Mg8Ag6Sn in R-3 | DFT-r2SCAN | abs. cross section per particle volume (small sphere in water, 400–700 nm): 17 μm²/μm³ | abs. cross section per particle volume (small sphere in water, 700–1350 nm): 3.8 μm²/μm³
BaNi2Al2 in P4/nmm | DFT-r2SCAN | CIELAB lightness: 80 | color coordinate a*: 0.00 | colour coordinate b*: 9 | chroma C*: 9